Computed values

At the PBE level, the (100) surface of ε-Ti2N (space group P42/mnm) (12.4 Å film) shows a density of states within about 0.2 eV of the Fermi level of 0.891 states/eV per atom. At the LDA level, Mn2FeSn (space group Ama2) shows a density of states within about 0.2 eV of the Fermi level of 1.066 states/eV per atom, a spin polarisation near the Fermi level of 5.98 % and a largest spin moment on one atom of 2.470 μB. At the PBE level, the (010) monoclinic In2Sn surface (space group #12) (t_film = 6.7 Å) shows a density of states within about 0.2 eV of the Fermi level of 0.509 states/eV per atom. At the PBE level, the (100) tetragonal FeNiTlS2 surface (space group #119) (t_film = 3.7 Å) (remark: not the ground state) shows a density of states within about 0.2 eV of the Fermi level of 0.703 states/eV per atom, a spin polarisation near the Fermi level of -40.48 % and a largest spin moment on one atom of 2.025 μB. At the PBE level, cubic AuCd3 (space group #221) shows a density of states within about 0.2 eV of the Fermi level of 0.288 states/eV per atom. At the WC level, the (100) tetragonal ZrGa3 surface (space group #139) (t_film = 7.8 Å) shows a density of states within about 0.2 eV of the Fermi level of 0.680 states/eV per atom. According to PBE, the (100) orthorhombic PdAuSn8 surface (space group #21) (t_film = 13.2 Å) (remark: doubtful) has a density of states within about 0.2 eV of the Fermi level of 0.545 states/eV per atom. At the LDA level, the (001) orthorhombic NbIrSi surface (space group #62) (t_film = 3.6 Å) shows a density of states within about 0.2 eV of the Fermi level of 0.926 states/eV per atom. According to vdW-DF2, trigonal MnSiSb2 (space group #156) has a density of states within about 0.2 eV of the Fermi level of 0.480 states/eV per atom, a mean Fermi velocity of 4.147 10⁵ m/s, a spin polarisation near the Fermi level of -39.24 % and a largest spin moment on one atom of 3.374 μB. According to PBE, the (100) orthorhombic MoPtNi surface (space group #44) (t_film = 6.7 Å) has a density of states within about 0.2 eV of the Fermi level of 1.103 states/eV per atom. At the LDA level, the (100) surface of RuB2 (space group Pmmn) (10.0 Å film) shows a density of states within about 0.2 eV of the Fermi level of 0.296 states/eV per atom. At the PBE level, tetragonal ordered Hf0.5Ti0.5C (space group #123) shows a density of states within about 0.2 eV of the Fermi level of 0.149 states/eV per atom. According to PW91, a (001)-oriented slab of Co2Ni2Cu (thickness ≈ 12 Å, indices referred to the ordered cell) has a density of states within about 0.2 eV of the Fermi level of 1.112 states/eV per atom, a spin polarisation near the Fermi level of -73.09 % and a largest spin moment on one atom of 1.872 μB. According to RPBE, a (0001) film of Ru2Ir (about 13 Å thick ({111} on the underlying cubic axes), with Ag for the outermost Ru) has a density of states within about 0.2 eV of the Fermi level of 0.765 states/eV per atom. According to PBEsol, the (11-20) hexagonal VMoN2 surface (space group #187) (t_film = 4.2 Å) has a density of states within about 0.2 eV of the Fermi level of 0.891 states/eV per atom. According to PBE+D3(BJ), a 2D sheet of monoclinic BiTaS4 (space group #8) (number of layers: 4) (remark: doubtful) has a density of states within about 0.2 eV of the Fermi level of 0.284 states/eV per atom. At the LDA level, a (101) slab of tetragonal ditantalum silicide (Ta2Si) (space group #140) (t_film = 3.9 Å) shows a density of states within about 0.2 eV of the Fermi level of 0.866 states/eV per atom. According to PBE, the (010) orthorhombic CoNiGeSi surface (space group #26) (t_film = 5.8 Å) has a density of states within about 0.2 eV of the Fermi level of 0.504 states/eV per atom. According to PBEsol, the (110) zinc-blende iron mononitride surface (t_film = 8.9 Å) (remark: doubtful) has a density of states within about 0.2 eV of the Fermi level of 0.641 states/eV per atom. According to PBEsol, a (100) slab of tetragonal calcium diazenide (CaN2) (space group #139) (t_film = 8.9 Å) has a density of states within about 0.2 eV of the Fermi level of 0.552 states/eV per atom. At the PBEsol level, the (110) tetragonal ZrWTe8 surface (space group #89) (t_film = 9.1 Å) shows a density of states within about 0.2 eV of the Fermi level of 0.425 states/eV per atom. At the r2SCAN+D3(BJ)-ATM level, the (100) tetragonal ZrAgZnC2 surface (space group #119) (t_film = 4.1 Å) shows a density of states within about 0.2 eV of the Fermi level of 0.522 states/eV per atom. At the LDA level, BaCuNiAs2 (space group I-4m2) shows a density of states within about 0.2 eV of the Fermi level of 0.589 states/eV per atom. According to LDA, TiCr2Si6 (space group C222) has a density of states within about 0.2 eV of the Fermi level of 0.571 states/eV per atom. According to PBE, the (100) tetragonal Ta2Mo2CN surface (space group #119) (t_film = 6.5 Å) has a density of states within about 0.2 eV of the Fermi level of 0.755 states/eV per atom. At the PW91 level, a (111)-oriented slab of LiAu3 (~9 Å thick) (remark: doubtful) shows a density of states within about 0.2 eV of the Fermi level of 0.302 states/eV per atom. At the PBEsol level, the (110) rock-salt zirconium nitride surface (t_film = 4.8 Å) shows a density of states within about 0.2 eV of the Fermi level of 0.572 states/eV per atom. According to PW91, the (001) surface of CoNiSi2 (space group P21) (8.8 Å film) has a density of states within about 0.2 eV of the Fermi level of 0.484 states/eV per atom. According to RPBE, trigonal TiMoC (space group #156) has a density of states within about 0.2 eV of the Fermi level of 0.612 states/eV per atom and a mean Fermi velocity of 1.984 10⁵ m/s. At the r2SCAN+rVV10 level, a 2D sheet of hexagonal Ni2SbTe2 (space group #194) (number of layers: 2) shows a density of states within about 0.2 eV of the Fermi level of 0.455 states/eV per atom. At the PBEsol level, the (010) orthorhombic NbW2Mo surface (space group #35) (t_film = 9.0 Å) shows a density of states within about 0.2 eV of the Fermi level of 0.777 states/eV per atom. At the PBEsol level, a (0001) film of Pt2Ga3 (about 10 Å thick, with Al for the outermost Ga) shows a density of states within about 0.2 eV of the Fermi level of 0.189 states/eV per atom.